## Cs3RbIr2Cl2Br10 (Pmm2)
DFT-LDA results
remark: doubtful: it includes the strain energy of another functional's geometry
enthalpy of mixing ΔH_mix from the I4mm end members Cs2IrClBr5 and Rb2IrClBr5: 3.104 meV atom⁻¹